With PET-MAD-S 1.6 (machine-learned potential), we obtain for Ru2Al3 in I4/mmm (+2.25% shear strain between [100] and [001]) a strain energy per atom of 2.628 meV per atom and a τ of 2.744 GPa.
Calculations on Mg3Zn2Se5 in I-4m2 (+1% uniaxial strain parallel to [110]) with LDA+U yield a strain energy per atom of 0.235 meV per atom and a uniaxial normal stress (compression negative) of 0.345 GPa.
With PET-MAD-S 1.6 (machine-learned potential), we obtain for Ba4AsP11 in P1 a transverse sound velocity v_t of the polycrystalline aggregate of 2.339 km/s and a θ_D from the mean sound velocity of 262.8 K.
Calculations on rhenium ditelluride (ReTe2) in P-6m2 with LDA (remark: doubtful: it includes the strain energy of another functional's geometry) yield a ΔH_f of 0.4 eV/atom.